DFT results

GaAl$_{7}$Sb$_{7}$As [Pmm2, #25] | HSE | avg. distance from Sb to its 4 NNs 2.662 angstrom
CuSbS3 [C2/m] | HSE | avg. distance from Sb to its 4 NNs 2.366 angstrom
ZnSnPSb [Cc, #9] | GGA-PBEsol | avg. distance from Sb to its 4 NNs 2.718 angstrom
Ga$_{6}$NSb$_{3}$As$_{2}$ [Pm, #6] | r²SCAN | avg. distance from Sb to its 4 NNs 2.598 angstrom
Ga$_{4}$SbAs$_{3}$ [Amm2, #38] | r²SCAN | avg. distance from Sb to its 4 NNs 2.603 angstrom
Cs2Fe4Sb3P [Amm2] | GGA-PBEsol | avg. distance from Sb to its 4 NNs 2.502 angstrom
Hf3ZrNi4Ga2BiSb [C2] | HSE | avg. distance from Sb to its 4 NNs 2.579 angstrom | avg. distance from Bi to its 4 NNs 2.625 angstrom
RbKMg$_{2}$BiSb [Imm2, #44] | r²SCAN | avg. distance from Sb to its 4 NNs 2.931 angstrom
CdSnBiSb [I212121] | r²SCAN | avg. distance from Sb to its 4 NNs 2.837 angstrom
Ga$_{4}$Al$_{2}$PSb$_{2}$As$_{3}$ [P1, #1] | HSE | avg. distance from Sb to its 4 NNs 2.630 angstrom
InGaAl2P2SbAs [Cm] | r²SCAN | avg. distance from Sb to its 4 NNs 2.642 angstrom | avg. distance from As to its 4 NNs 2.517 angstrom
Ag4Sb3AsSe4 [Pm] | r²SCAN | avg. distance from Sb to its 4 NNs 2.753 angstrom | avg. distance from As to its 4 NNs 2.627 angstrom